| Compound | Space group | System | Theory | Remark | Result |
|---|---|---|---|---|---|
| K4Na2SbBi | P-6m2, no. 187 | - | DFT-PBEsol | doubtful: the gap is so narrow that the bands may be inverted | electron effective mass 0.07 m₀ |
| Na3TaF8 (sodium octafluorotantalate) | C2/c, no. 15 | at a pressure of 8 GPa | HSE03 | - | computed direct band gap 6.979 eV |